First-principles data

Crystal	Symmetry	Functional	Remark	Calculated onset above band gap [eV]	Onset of direct absorption at 10 per μm [eV]	Direct absorption at 589 nm [per μm]	Efficiency of an ideal solar cell 0.5 μm thick by direct absorption [%]
Na₃Ac₂UTe₆	C2/m	r²SCAN+rVV10 shifted to the HSE06 gap	-	0.07	3.49	6.1	28.5
CsKPtS₂	Imm2	r²SCAN+rVV10 shifted to the HSE06 gap	-	0.63	3.52	0.00	3.5
Pb₄GeS₅	I4	r²SCAN shifted to the HSE06 gap with spin–orbit coupling	-	0.00	1.38	32	17.9
Mn7SiO12	I41/acd	r²SCAN+U shifted to the HSE06 gap	-	0.05	1.74	4.5	28.9
K₃OCl	Pnma	r²SCAN+rVV10 shifted to the HSE06 gap	-	0.05	5.06	0.00	12.5
HgS	Fddd	r²SCAN+rVV10 shifted to the HSE06 gap	-	0.03	3.07	3.2	30.1
Dy₃BeCrS₇	P6₃	r²SCAN shifted to the HSE06 gap	4f levels left out	0.04	3.16	0.00	19.2
Ag₆V₂O₅(AsO₄)₂	C2/c	r²SCAN shifted to the HSE06 gap	-	0.12	3.33	0.00	7.5